Calculated properties

SrB2C6 in P6/mmm
functional: r²SCAN
net spin moment: 0.00 μ_B/atom

LaCu2Ga2 in I4/mmm
functional: PBEsol
theoretical density: 7.52 g/cm³
N(EF): 0.56 per eV per atom